At the PBEsol on HSE06 geometries level, a Re atom occupying a Ga lattice site (ReGa) in monoclinic ZnGaInO<sub>4</sub> in P2/m (Ga and Zn ordered in rows, charge +1, spin 3/2, about C1 symmetry, nucleus: In with 6 O at 2.14 to 2.24 Å, 3.64 Å from the atom with the most spin) shows an indium-115 quadrupole coupling constant eQV_zz/h of 149 MHz and an atomic spin population (Voronoi partitioning) of 0.008 electrons.
According to DFT-r2SCAN, the bound B–vacancy pair, with the vacancy on the Ta site, in trigonal Ta<sub>2</sub>N in P-31m (B coordinated by 5 Ta and 2 N) (remark: not checked against measurements; the lowest interstitial has a host atom off its site, which may take a high barrier to reach; in the undisturbed crystal it would dissolve less, bind to vacancies more strongly and perhaps move faster; a site further from the vacancy may bind it more) has an interstitial B–vacancy binding energy without zero-point correction (positive = attractive) of 0.00 eV and an interstitial B–vacancy binding energy including zero-point energy (positive = attractive) of 0.02 eV.
According to HSE06 ΔSCF on r2SCAN+rVV10 geometries, an F atom (in F3Si; bonded to Si; one of 2 alike) of reacted SiF4 (split into F3Si (on N and Si) and F (on Si)) on clean β-Si<sub>3</sub>N<sub>4</sub>(0001) slab (at a coverage of 0.67/nm²) (remark: its lab check passed, but had no case like this; the surface is metastable, as it has a lower form; other products may be lower) has a F 1s binding energy (referenced to the vacuum level of the adsorbate-free surface, calibrated to one measured line) of 693.14 eV.
At the HSE06 ΔSCF on r2SCAN geometries level, the C–Mo complex (CO–MoIn) in bixbyite In<sub>2</sub>O<sub>3</sub> in Ia-3 (charge +3, on the In site with 6 O at 2.18 Å, atom: O with 1 C at 1.34 Å and 2 In at 2.19 to 2.45 Å, 1.3 Å from the defect) (remark: such values missed their lab check; less sure, as charge may have moved towards the hole) shows a ΔE<sub>B</sub>(O 1s) relative to the perfect crystal of 3.48 eV.
According to DFT-r2SCAN, the Ga–Sc complex (GaMg–ScMg) in periclase (MgO) (charge-state-specific ground-state geometry) (remark: not checked against measurements) has a relaxation volume in charge state 0 of 14.7 Å^3, a (dE_f/dε_∥)_min over orientations, (001) biaxial strain, tension positive, q = 0 of -213 meV/%, a biaxial strain coefficient of the defect formation energy ((001) plane, tensile positive), highest value over all orientations, charge state 0 of -212 meV/%, a dE_f/dε for uniaxial stress ∥ [110] (ε > 0 in tension, q = 0, min. over orientations) of -151 meV/% and a strain sensitivity of the defect formation energy under [110] uniaxial tensile stress, signed maximum over orientations (q = 0) of -50 meV/%.
According to RPBE + harmonic transition-state theory on rescaled rev-vdW-DF2 geometries and vibrations, P diffusion toward the bulk at the Ru(10-11) surface (areal density 1.5 P nm⁻², inward hop from the lowest-energy on-surface site to the lowest-energy site between 2.15 and 4.3 Å deep) (remark: not checked against measurements; the saddle leads to a state with a displaced host atom) has a decadic logarithm of the 200 °C rate coefficient in s⁻¹ of -46.2, a decadic logarithm of the 300 °C rate coefficient in s⁻¹ of -36.0 and a decadic logarithm of the 400 °C rate coefficient in s⁻¹ of -28.8.
At the ωB97M-V/SMD//B3LYP-D4 level, the rupture of the Si–N linkage upon OH⁻ attack on SiF<sub>3</sub>–NHSiH<sub>3</sub> (a molecular model of silicon nitride) in aqueous media (6 extra explicit H2O, [etchant] = 1 M, associative pathway) (remark: this method missed its lab check; ωB97M-V's Si-N barriers are far below those from measured etch rates) shows an overall free-energy barrier ΔG‡ (25 °C, largest climb from the reactants or any earlier minimum) of 63.3 kJ/mol and a log10 of the Eyring rate constant per bond (s⁻¹) at 25 °C and 1 M etchant of 1.7.
At the DFT-r2SCAN level, an O vacancy near the interface of amorphous La2O3 on amorphous SiO2 (4.1 Å into the amorphous La2O3 from interface 1, at a site bonded to 4 La) (remark: one site in one model; the glass itself may hold the carrier; a lower electronic state wasn't relaxed; not converged with the cell's size; the same calculation in HSE06 missed its lab check) shows a (+1/0) charge transition level above the VBM of amorphous La<sub>2</sub>O<sub>3</sub> of 3.37 eV.
According to r2SCAN+rVV10, initially bare α-MoO3(010), after adsorbing 5.4 HBr per nm² (1.29 nm² cell) (remark: a rebuilt layer, which a real surface needn't reach; the slab may be too thin) has a Q<sub>Bader</sub> (mean, before modification) of surface Mo that ends up bonded to 1 added Br of 2.80 e, a mean net atomic charge (Bader) after modification, surface Mo with 1 added Br neighbours of 2.66 e, an average initial length of the Mo–O back bonds left unbroken by the modification, for surface Mo atoms that bond to 1 added Br of 1.953 Å and a mean bond distance from surface Mo carrying 1 added Br to its back-bonded O neighbors, intact bonds, after modification of 1.923 Å.
According to HISS, oxygen interstitial near the heterointerface of an amorphous Al<sub>2</sub>O<sub>3</sub> film on amorphous InGa<sub>3</sub>Zn<sub>2</sub>O<sub>8</sub> (1.9 Å into the amorphous InGa3Zn2O8 from interface 1, bonded to 2 Ga + 1 Zn at charge +1, bonded to 1 Ga + 1 In + 1 Zn at charge -2, Fermi level at the VBM of amorphous InGa3Zn2O8, against O2 molecules) (remark: one site in one model; the defect moves or rebonds away from this site; not checked against measurements) has an E<sub>f</sub> (q = +1) of -1.19 eV and an E<sub>f</sub> (q = 0) of 0.95 eV.
According to optB88-vdW//rev-vdW-DF2, Mo(C<sub>6</sub>H<sub>6</sub>)<sub>2</sub>(NH<sub>3</sub>)* → Mo(C<sub>6</sub>H<sub>6</sub>)(NH<sub>3</sub>)* + C<sub>6</sub>H<sub>6</sub>* on the Mo/N-terminated β-Mo<sub>2</sub>N(001) surface (remark: this method puts whole depositions too far uphill; an adsorbate's ring lies on the surface, and has nearly left its metal; close to its periodic image, so may depend on the cell's size) has a ΔE<sub>rxn</sub> (species adsorbed separately) of -0.49 eV.
According to transition-state theory on rev-vdW-DF2//r2SCAN+rVV10, the reaction O-AlMe(OiPr)* + N2H4 → O-Al(OiPr)(NHNH2)* + CH4 (co-reactant's ligand exchange; following O-H* + AlMe2(OiPr) → O-AlMe(OiPr)* + CH4; the grafted Al is bonded to one O and one OH of the surface) on α-cristobalite SiO<sub>2</sub>(101) with a single-silanol surface concentration of 4.9 × 10¹⁴ cm⁻² (simulation box cross-sectional area: 1.63 nm2) (remark: r2SCAN+rVV10 missed its lab check on barriers) has a log10 reaction rate (s⁻¹ per free site, from the gas, 1 Torr, 100 °C) of -5.3, a log10 reaction rate (s⁻¹ per free site, from the gas, 1 Torr, 200 °C) of -4.0, a log10 reaction rate (s⁻¹ per free site, from the gas, 1 Torr, 300 °C) of -3.0, a log10 reaction rate (s⁻¹ per free site, from the gas, 1 Torr, 400 °C) of -2.3, a log_10 k(100 °C) for barrier crossing by the adsorbed reactant (k in s⁻¹) of -5.1 and a log_10 k(200 °C) for barrier crossing by the adsorbed reactant (k in s⁻¹) of -1.4.
According to r2SCAN+rVV10, a 2-atom Mn cluster on Ag(111) (lowest form found, unreacted with the surface) (remark: this method missed its lab check; its magnetic state differs between methods) has a −E<sub>form</sub> per atom of the adsorbed cluster, relative to isolated adatoms (positive = stable) of 0.13 eV, an energy cost of splitting off one atom as an isolated adatom of 0.26 eV and a cluster binding energy per atom with respect to atoms in vacuum (> 0 if bound) of 2.14 eV.
At the DFT-HSE06 level, the Al–Cu complex (Al<sub>Hf</sub>–Cu<sub>i</sub>) in monoclinic HfO<sub>2</sub> in P2<sub>1</sub>/c (charge-state-specific ground-state geometry) (remark: not checked against measurements) shows a minimum principal component of the elastic dipole tensor for q = 0 (positive = expansive) of -6.5 eV, an intermediate eigenvalue of the elastic dipole tensor in charge state 0 (positive for lattice expansion) of 1.8 eV and a largest eigenvalue of the defect force-dipole tensor at charge 0 (positive when the defect expands the lattice) of 6.2 eV.
At the ωB97M-V/SMD//B3LYP-D4 level, Si–O bond cleavage in Si(OH)<sub>3</sub>-OSi(NH<sub>2</sub>)<sub>3</sub> (silicon oxynitride cluster model) via acid hydrolysis with H<sub>3</sub>O⁺ in water (3 extra explicit H2O, [etchant] = 1 M, associative pathway) (remark: this method missed its lab check) shows an overall free-energy barrier ΔG‡ (25 °C, largest climb from the reactants or any earlier minimum) of 92.4 kJ/mol, a log10 of the Eyring rate constant per bond (s⁻¹) at 25 °C and 1 M etchant of -3.4 and an Eyring log(k<sub>2</sub>/M⁻¹ s⁻¹) per bond at 25 °C and infinite dilution of 0.4.
According to DD-RSH-CAM, a Re atom occupying a Nb lattice site (ReNb) in ferroelectric NbLiO<sub>3</sub> in R3c has a shortest Re–O bond length, q = +2 of 1.74 Å, a displacement of Re from the lattice site in charge state +2 of 0.10 Å, a shortest Re–O bond length, q = +1 of 1.73 Å, a displacement of Re from the lattice site in charge state +1 of 0.09 Å, a shortest Re–O bond length, q = 0 of 1.84 Å and a displacement of Re from the lattice site in charge state 0 of 0.10 Å.
At the DFT-HSE06 level, the As_2O≡Ga• defect near the interface of Al<sub>2</sub>O<sub>3</sub> on cation-ended In<sub>0.5</sub>Ga<sub>0.5</sub>As(001) (0.5 Å into the In0.5Ga0.5As from interface 2, the lower cation-terminated (001) face of In0.5Ga0.5As against Al2O3, total charge -1, reaction: Ga-H → bare Ga + H in a nearby bond) (remark: one path at one site in one model; the bonds that change differ from those named; not checked against measurements) shows an energy of the initial state relative to the neutral passivated site alone and an electron at the conduction edge of In0.5Ga0.5As of 0.83 eV, an energy of the transition state relative to the neutral passivated site alone and an electron at the conduction edge of In0.5Ga0.5As of 2.17 eV and an energy of the final state relative to the neutral passivated site alone and an electron at the conduction edge of In0.5Ga0.5As of 1.71 eV.
According to DFT-HSE06, a Be atom occupying a Hf lattice site (BeHf) in tetragonal HfSiO<sub>4</sub> in I4<sub>1</sub>/amd has a shortest Be–O bond length, q = -2 of 1.56 Å and a displacement of Be from the lattice site in charge state -2 of 1.09 Å.
At the DFT-r2SCAN level, interstitial Ti (Ti<sub>i</sub>) in cubic Y<sub>2</sub>O<sub>3</sub> (lowest-energy state along the hop path) (remark: not checked against measurements) shows a relaxation volume in charge state +2 with the Fermi level at the valence band maximum of 9.1 Å^3 and a trace of the relaxation volume tensor for q = +2, E<sub>F</sub> at the CBM of 17.8 Å^3.
At the RPBE + a Boltzmann size-effect model level, orthorhombic AlNi<sub>2</sub>Lu<sub>2</sub> in Immm (orientation-averaged, single crystal, diffuse surface scattering (p = 0)) (remark: not checked against measurements; its bulk resistivity comes from a calculation that missed its lab check) shows a ρ<sub>film</sub> (5 nm, 295 K) of 44.5 μΩ·cm, a ρ<sub>film</sub> (10 nm, 295 K) of 35.7 μΩ·cm, a ρ<sub>film</sub> (20 nm, 295 K) of 31.2 μΩ·cm and a ρ<sub>film</sub> (50 nm, 295 K) of 28.6 μΩ·cm.
According to binary-encounter-Bethe (BEB) theory on G0W0 levels//ωB97X-D3(BJ), gaseous In(NMe2)2 (name: bis(dimethylamido)indium) (remark: not checked against measurements) has an electron-impact total ionization cross section (TICS) at 50 eV of 21.6 Å², an electron-impact total ionization cross section (TICS) at 70 eV of 22.8 Å², an electron-impact total ionization cross section (TICS) at 100 eV of 22.1 Å², an electron-impact total ionization cross section (TICS) at 200 eV of 17.6 Å², an electron-impact total ionization cross section (TICS) at 500 eV of 10.5 Å² and an electron-impact total ionization cross section (TICS) at 1000 eV of 6.38 Å².
At the HSE06 on r2SCAN+rVV10 geometries level, sodium-doped HfO<sub>2</sub>, monoclinic P21/c polymorph, 6.25% cation-site substitution, 4.69% of O sites vacant as compensation (zero external stress, random alloy modelled by one Hf<sub>30</sub>Na<sub>2</sub>O<sub>61</sub> SQS) (remark: not checked against measurements) shows a calculated E<sub>g</sub> (counting any defect levels) of 5.23 eV.
According to DD-r2SCAN, the Al–N complex (AlGe–NGe) in alpha-Ge (overall spin moment 1 μB when the defect charge is -1, 0 μB when it is -2) (remark: one charge is never the lowest (negative U); the carrier changes its orbital on the way; such barriers missed their lab check, and real ones can be far lower) has a ΔE<sub>b</sub> for electron capture, q = -1 (classical, from potential energy curves along the configuration coordinate) of 0.00 eV, a Marcus-theory energy barrier to electron capture, initial charge -1 of 0.01 eV and an E<sub>b</sub> (Marcus), hole capture, q = -2 of 0.04 eV.
According to DFT-r2SCAN, an O atom (bonded to 3 Ga at 1.87 to 1.93 Å) (the highest in coupling of 3 such) in amorphous Ga<sub>2</sub>O<sub>3</sub> (a-Ga<sub>2</sub>O<sub>3</sub>) (defect-free, melt-quenched sample 8) (remark: such values missed their lab check; a learned potential made the glass) has a NQCC C_Q for ¹⁷O of 5.86 MHz and an asymmetry η<sub>Q</sub> of the quadrupole coupling tensor of 0.69.